compound & space group & case & theory & remark & result \\
\hline
bare Cu(111) surface & - & ordered monolayer of the phosphonic acid C12H24F3O3P (R-PO(OH)2 → RPO3H* + ½ H2, R = 12,12,12-trifluorododecyl), Γ = 3.64 molecules nm⁻², 1/cell & rev-vdW-DF2 & - & N_gauche in the tails 0 per cell; mean number of surface anchoring bonds 3 per molecule; mean bonding distance between oxygen in the molecule and copper in the surface 2.16 angstrom \\
gaseous GeMeF & - & name: fluoro(methyl)germanium & ωB97M-V//ωB97X-D3(BJ) & - & ΔE_relax (cation, neutral geometry → cation geometry) -0.27 eV; energy change of the anion on relaxation from the neutral geometry -0.12 eV \\
the reaction RuO(dmpd)* → RuO* + dmpd* on Ru(10-15) & - & dmpd: 2,4-dimethylpentadienyl & harmonic transition-state theory on RPBE//rev-vdW-DF2 & - & log10 of the rate constant of the forward reaction in s⁻¹ at 200 °C 9.9; log10 of the rate constant of the forward reaction in s⁻¹ at 300 °C 10.4; log10 of the rate constant of the forward reaction in s⁻¹ at 400 °C 10.7; log10 of the reverse rate constant in s⁻¹ at 300 °C, per site at unit coverages 3.1 \\
Mo_6 cluster on 1L-MoTe2 & - & lowest-energy 3D or upright configuration & r2SCAN+rVV10 & - & minimum Mo–Mo distance within the cluster 2.38 angstrom; distance to the nearest surface Te atom 2.65 angstrom; Bader charge transfer from the cluster to the support (positive when the cluster loses electrons) 0.92 e; Hirshfeld net spin population N↑ − N↓ of the cluster 0.7 μB; adhesion energy relative to the free cluster frozen in its supported geometry (positive = bound) 5.32 eV \\
gaseous OMCTS & - & name: octamethylcyclotetrasiloxane & ωB97X-D3(BJ) & - & energy of zero-point vibrations 8.728 eV \\
tetragonal (P42/nmc) ZrO2 with Si on 6.25% of the cation sites, with the dopants filling adjacent cation planes in turn, normal to the polar phase's b axis & - & stress-free, Zr30Si2O64 cell & r2SCAN+rVV10 & not checked against measurements & direction-averaged optical permittivity 5.02 \\
amorphous Hf2Si2O5N2 & - & reaction Si-N + HF → Si-F + H-N of one molecule with one Si-N bond, lowest found in a search over such bonds & rev-vdW-DF2 on r2SCAN+rVV10 geometries & the same calculation in r2SCAN+rVV10 missed its lab check on reaction energies; a learned potential made the glass; the search is unsure in glasses with a metal & overall reaction energy from the free gas molecule and guest-free glass to the product (negative if downhill) -2.24 eV \\
Si-H cleavage by OH⁻(aq) in SiH(SiH3)2-H (cluster model for Si) & - & 1 further explicit water, etchant at 1 mol/L, associative path & DLPNO-CCSD(T)/CBS//B3LYP-D4 plus ωB97M-V/SMD solvation & this method missed its lab check; with so few waters the separated reactants lie too high, so the etchant seems too reactive & effective activation Gibbs energy at 25 °C (maximum rise above the lowest preceding minimum, reactants included) 50.6 kJ mol⁻¹; base-10 logarithm of the per-bond Eyring rate in s⁻¹ at 25 °C and an etchant concentration of 1 mol L⁻¹ 3.9 \\
monoclinic hafnium oxide & - & point defect Li_Hf, N↑ − N↓ equivalent to 1 μB at q = 0 and 0 μB at q = -1 & r2SCAN & the host also self-traps holes; such energies were too low in their lab check & vertical valence-band-to-defect transition energy, initial charge 0 2.12 eV \\
organosilicate glass (SiCOH) with 25% of its bridges as Si-CH2-Si (Si32C16O48H32 model) & - & reaction Si-O + H2O → Si-OH + H-O of one molecule with one Si-O bond, at one typical 1.63 Å bond of the attacked SiO4 unit, leaving O shared by 2 Si with a bond angle of 144°, transition-state values & r2SCAN+rVV10 & the glass is a bond-switching model & Bader charge on the attacked Si atom 3.26 e; leaving O Bader charge -1.53 e; QTAIM charge of the molecule's O atom -1.44 e; Bader effective charge of the H atom that undergoes transfer 0.67 e \\
α-tin monoxide & - & point defect Gd_Sn & HSE06 & - & shortest Gd–O separation, defect charge +1 2.24 angstrom; Gd off-site displacement, q = +1 0.02 angstrom \\
anatase-type TiO2 doped with 2 Ti-site Y and 2 O-site F per 8 formula units & - & most stable of the configurations tested, unstressed P-1 structure & r2SCAN+rVV10 & not checked against measurements; the anatase cell is partly reconstructed & mean titanium–ligand distance 1.903 angstrom; shortest Ti bond length 1.838 angstrom; ECoN(Ti) 5.3; Δr_max(Ti) from the ideal site 0.63 angstrom; mean yttrium–ligand distance 2.313 angstrom; shortest Y bond length 2.205 angstrom \\
O vacancy with Mg in place of Hf beside it near the interface of amorphous HfO2 on amorphous In2O3 & - & depth in a-HfO2 = 0.0 Å, relative to interface 1 & r2SCAN & one site in one model; a lower structure may be missing; not checked against measurements & passivation reaction energy (negative if exothermic) exchanging atoms with hcp Mg and hcp Hf (Fermi level at mid-gap of amorphous In2O3) 5.65 eV \\
(111)-oriented SrTiO3/SrHfO3 perovskite superlattice & - & alternating 3 and 1 cation layers, stress-free, space group P-1 & PBEsol & not checked against measurements & lowest zone-center optical phonon frequency of the 40-atom cell without LO-TO splitting 40 cm-1; Gamma-point frequency of the top optical branch (40-atom cell, nonanalytic term omitted) 840 cm-1 \\
cleavage of fluorine from surface-bound AlCl3F, with AlCl3 and F both staying adsorbed, on Al3Ti(110) terminated by aluminum & - & - & harmonic transition-state theory on RPBE//rev-vdW-DF2 & - & log10 of the rate constant of the forward reaction in s⁻¹ at 200 °C 11.2; log10 of the rate constant of the forward reaction in s⁻¹ at 300 °C 11.5; log10 of the rate constant of the forward reaction in s⁻¹ at 400 °C 11.7; log10 of the reverse rate constant in s⁻¹ at 300 °C, per site at unit coverages 9.6 \\
dimerized Si(100)-(2×1), θ(H) = 1 ML, one H on every dimer atom & - & reaction Si-H* + Hf(NEtMe)4 → Si-Hf(NEtMe)3* + HNEtMe (ligand exchange on a hydrogen-ended surface), 1.18 nm² simulation cell & transition-state theory on r2SCAN+rVV10 & not checked against measurements; a lower path may exist; crowded by its periodic images; the products lie above the transition state & log₁₀ of the first-order rate constant for reaction from the adsorbed state, in s⁻¹, at 100 °C 5.0; log₁₀ of the first-order rate constant for reaction from the adsorbed state, in s⁻¹, at 200 °C 6.7; log₁₀ of the first-order rate constant for reaction from the adsorbed state, in s⁻¹, at 300 °C 7.8; log₁₀ of the first-order rate constant for reaction from the adsorbed state, in s⁻¹, at 400 °C 8.5 \\
H2Se adsorbed on the clean NiAl(110) surface & - & coverage 1.08 per nm², reacted: split into Se (on Al and Ni) and 2 × H (on Ni), 2 Se-H bonds opened & vdW-DF2 & the same calculation in r2SCAN+rVV10 missed its lab check; other products may be lower & adsorption energy with surface reaction, referenced to the gas-phase molecule (exothermic negative) -1.77 eV \\
wurtzite-phase Al0.67Sc0.33N(0001) layer between two platinum (111) contacts held at the same potential & - & 8 cation planes thick, ordered alloy with zigzag chains of the rarer cation, fcc Pt strained to fit the film, abrupt single-domain model, with Si in place of all the outermost cations at its top interface, polarized away from the top interface & RPBE on r2SCAN+rVV10 geometries & not checked against measurements & out-of-plane electric field E_film (negative if opposed to the polarization P) 1.9 MV/cm \\
cobalt disilicide & Fm-3m & CaF2 structure, [111] tensile test at a constant negative hydrostatic pressure of magnitude 2 GPa, other stresses relaxed, stress and strain zeroed at that pressure & r2SCAN & the structure may change to another form before the highest stress & interatomic distance for the most elongated Si–Si neighbor pair under 9.4% tensile strain 2.878 angstrom; interatomic distance for the most elongated Si–Si neighbor pair under 10% tensile strain 2.894 angstrom; interatomic distance for the most elongated Si–Si neighbor pair under 12.5% tensile strain 2.943 angstrom; interatomic distance for the most elongated Si–Si neighbor pair under 15% tensile strain 2.988 angstrom; interatomic distance for the most elongated Si–Si neighbor pair under 17.5% tensile strain 3.030 angstrom; interatomic distance for the most elongated Si–Si neighbor pair under 20% tensile strain 3.070 angstrom \\
one Ne atom on free-standing monolayer 1H-WSe2 with two Se vacancies, one in each face and as close as they can be & - & in the van der Waals well & r2SCAN+rVV10 & - & computed Γ-point band gap (79-atom sheet supercell) 1.29 eV \\
L1₁-ordered CuPt & - & - & r2SCAN + SOC & not checked against measurements & Sharvin conductance per unit area through the (0001) plane 0.449 ×10¹⁵ S/m²; Sharvin conductance per unit area through the (10-10) plane 0.927 ×10¹⁵ S/m²; Sharvin conductance per unit area through the (11-20) plane 0.970 ×10¹⁵ S/m²; Sharvin conductance per unit area through the (10-11) plane 0.930 ×10¹⁵ S/m²; ballistic conductance per area, mean over all planes 0.839 ×10¹⁵ S/m² \\
low-density a-InGaZnO4 (ρ = 4.75 g/cm³) & - & Zn atom (bonded to 4 O; 2.99 Å from the defect) at interstitial H (charge +1; as a hydroxyl; nearest metals In at 2.6 Å, In at 2.6 Å, Zn at 2.8 Å, In at 2.8 Å and Zn at 3.0 Å) & LAK on r2SCAN geometries & such values missed their lab check; a learned potential made the glass & electric quadrupole interaction constant C_Q(⁶⁷Zn) 24.7 MHz \\
ceria (CeO2) & - & point defect Ti_i & HSE06 & a lower state may be missing; less sure for a partly filled d or f shell; r2SCAN misplaces the host's 4f levels; the host's gap may be too narrow; this method missed its lab check & charge-state transition level (4+/2+) referenced to the VBM 2.55 eV; charge-state transition level (4+/2+) under the CBM 1.08 eV \\
isolated neutral Sc–Ir diatomic system & - & lowest electronic state found, relative to the separated-atom limit & scalar-relativistic ωB97M-V & not checked against measurements & interaction energy at a separation of 0.3 Å 9129.4 eV; interaction energy at a separation of 0.35 Å 6113.1 eV; interaction energy at a separation of 0.4 Å 4194.0 eV; interaction energy at a separation of 0.45 Å 2944.5 eV; interaction energy at a separation of 0.5 Å 2121.5 eV; interaction energy at a separation of 0.6 Å 1172.3 eV \\
Ir & Fm-3m & He migration by the interstitial mechanism & PBEsol on rescaled r2SCAN geometries & not checked against measurements & 3D migration energy barrier Em without zero-point correction 0.20 eV; activation energy for three-dimensional migration including r2SCAN zero-point energy 0.19 eV \\
gas-phase dissociation c-Si5H10 → H9Si5 (SMILES [SiH]1[SiH2][SiH2][SiH2][SiH2]1) + H & - & parent molecule: cyclopentasilane & r2SCAN-D4//ωB97X-D3(BJ) & not checked against measurements & BDE(0 K) 3.46 eV \\
layered hexagonal AlN alloyed with B (2.08% of the cation sublattice), flat layers imposed & - & σ = 0, single SQS configuration, Al47BN48 & r2SCAN+rVV10 & - & cell volume normalised by the number of cation sites 19.26 Å3; axial ratio c/a 1.273 \\
clean W(110) surface & - & reaction C4H11OSi* → CH3* + C3H8OSi* at a full inhibitor layer of methoxytrimethylsilane (bound by SiMe3(OMe) → SiC4H11O* + ½ H2; 2.7 per nm²), 1.48 nm² periodic slab model & transition-state theory on r2SCAN+rVV10 & this method missed its lab check on layers' densities and losses; a product that is written as adsorbed lies loose; other bonds change too; some of the layer's molecules broke further as it was packed; the products may lie far above their lowest places & log10 of the reverse rate constant in s⁻¹ at 250 °C 5.4 \\
V_O at the 180° domain wall parallel to (100) in the polar orthorhombic Pca2₁ phase of Hf0.5Zr0.5O2 & - & with the tetragonal pattern reversed and the polar layers in register, cations ordered in planes that alternate along c, charge 0, defect at (0.25, 0.75, 0.25) of the non-polar parent's cell, 3-fold O site, one defect per 51 Å² of wall & PBEsol on r2SCAN+rVV10 geometries & not checked against measurements; the two domains differ here, though by symmetry they shouldn't; the wall doesn't stay at some places; the wall slides freely from some places & Eb to the domain wall (positive if attractive) 0.277 eV \\
isolated neutral Cu–Hf diatomic system & - & lowest-energy spin-unrestricted solution found & scalar-relativistic LDA & unlike r2SCAN's & excess of α over β electrons at an interatomic distance of 0.4 Å 1; excess of α over β electrons at an interatomic distance of 0.45 Å 1 \\
gas-phase ion-pair process e⁻ + HfCl3(OH) → HfCl3⁺ + OH⁻ + e⁻ & - & - & PBE0-D3(BJ)//ωB97X-D3(BJ) & not checked against measurements & 0 K thermochemical threshold energy 11.80 eV \\
SiO2-covered Si(001) (model #2) & - & Si dangling bond (backed by three Si, a centre of the Pb family) (charge 0; spin moment 1 μB; 1.1 Å into the Si from the interface; nearest its centre are Si at 0.0 Å, Si at 2.3 Å and Si at 2.4 Å) in a stack & PBEsol on HSE06 geometries & atoms' shifts narrowly missed their lab check; one small model of the interface & initial-state contribution to the defect-induced O 1s binding-energy shift of an atom 3.6 Å from the defect's center -0.01 eV; mean initial-state Si 2p core-electron binding energy shift (ΔCEBE) induced by the defect on 2 atoms lying 3.7 Å from its centre 0.03 eV; initial-state contribution to the defect-induced Si 2p binding-energy shift of an atom 3.8 Å from the defect's center 0.03 eV; mean initial-state Si 2p core-electron binding energy shift (ΔCEBE) induced by the defect on 2 atoms lying 3.9 Å from its centre 0.00 eV; mean initial-state Si 2p core-electron binding energy shift (ΔCEBE) induced by the defect on 2 atoms lying 4.0 Å from its centre 0.00 eV; initial-state contribution to the defect-induced O 1s binding-energy shift of an atom 4.0 Å from the defect's center -0.01 eV \\